r²SCAN predicts that CaCo2Si3 in Cmcm has a nearest neighbours (Co–Si) of 2.26 Å and a nearest neighbours (Ca–Si) of 2.99 Å.
r²SCAN+rVV10 shifted to the HSE06 gap gives CH8N3O3P in P2_1 a refractive index at 589 nm (along a) of 1.53, a refractive index at 589 nm (along b) of 1.58 and a refractive index at 589 nm (perpendicular to the ab plane) of 1.64.